First-principles data

Compound  Symmetry  Method  net spin moment [μB/atom]
BiCdSn  #12  r2SCAN  0.00
ordered Rb0.5K0.5GaH2  #38  r2SCAN  0.00
tetragonal scheelite LuNbO4  -  PBE  0.00
IrKNaO4  #15  r2SCAN+rVV10  0.43